Simulation summary

With WC, we obtain for Si substituting for Ga in AuZn4Ga (P4/mmm) (1 in 4) a density of states within about 0.4 eV of the Fermi level of 0.219 states/eV per atom.
Calculations on Y₃Co₂Ni (110) (P4/mmm, no. 123) (4.7 Å film) with r2SCAN+rVV10 yield a spin polarisation near the Fermi level of 2.38 % and a largest spin moment on one atom of 1.472 μB.
With DFT-r2SCAN, we obtain for antimony incorporated on the magnesium sublattice in magnesium sesquicarbide (C2/m, no. 12) (1 in 24) a lattice constant a of 4.782 Å, a lattice constant b of 4.707 Å, a lattice constant c of 5.121 Å, a mean distance from the doped site to its 6 nearest neighbours of 2.518 Å and a change in volume per atom of 2.339 %.
Calculations on SrCuGe2 (P21/m) with BLYP yield a density of states within about 0.4 eV of the Fermi level of 0.335 states/eV per atom.
Calculations on InGa4BP6 (P1) with HLE17 yield a calculated widest gap near the Fermi level of 1.010 eV and a calculated gap between filled and empty levels of 1.010 eV.
Calculations on Au₂In₆Sn (P3̄m1, no. 164) with BEEF-vdW (remark: doubtful: it includes the strain energy of another functional's geometry) yield a formation energy of -0.1 eV/atom.
Calculations on a neutral vacant indium site (site 3 of 5) in In₅GaP₆ (Cm, no. 8) (36-atom cell, from the pure elements) with DFT-PBEsol (remark: doubtful: it relaxed to a cell whose proportions differ from the given one's by over 8%) yield a formation energy of 4.2 eV.
With MACE-MPA-0 (machine-learned potential), we obtain for TiBi₂ (101) (I4/mcm, no. 140) (8.9 Å film) a surface energy of 0.6 J/m2.
Calculations on ordered In₀.₆Al₀.₄P₀.₈As₀.₂ (010) (Imm2, no. 44) (8.1 Å film) with DFT-r2SCAN yield an ionization potential of 5.4 eV.
Calculations on Mg₂PtPd₃ (100) (Cmmm, no. 65) (8.0 Å film) with v2-sregTM yield a density of states within about 0.2 eV of the Fermi level of 0.573 states/eV per atom.
Calculations on Ta₆Mo₅Co (Immm, no. 71) with EAM (force field) (remark: without LO-TO splitting) yield a highest zone-center phonon of 236 cm-1.
With DFT-HSE06, we obtain for Ir₂Pt (I4/mmm, no. 139) a calculated band gap of 0.0 eV.
Calculations on La substituting for Sr in SrO2 (Cmcm) (1 in 12) with DFT-HSE06 yield a calculated widest gap near the Fermi level of 3.111 eV, a calculated gap between filled and empty levels of 3.111 eV, a net spin moment of the cell of 1 μB and a largest spin moment on one atom of 0.502 μB.
With DFT (LDA), we obtain for Sc₄IrNi₂Cu (R3̄m, no. 166) a density of states within about 0.4 eV of the Fermi level of 0.632 states/eV per atom.
Calculations on a neutral P vacancy in a sheet of CaPS3 (40-atom cell) with DFT (LDA) yield a calculated widest gap near the Fermi level of 1.334 eV and a calculated gap between filled and empty levels of 0.349 eV.
With GW (G₀W₀@r2SCAN), we obtain for a neutral native germanium interstitial in germanium(IV) sulfide-II (30-atom cell) a calculated widest gap near the Fermi level of 2.729 eV and a calculated gap between filled and empty levels of 2.729 eV. When undoped GeS2 (phase not stated) is measured, the band gap is 3.4 eV.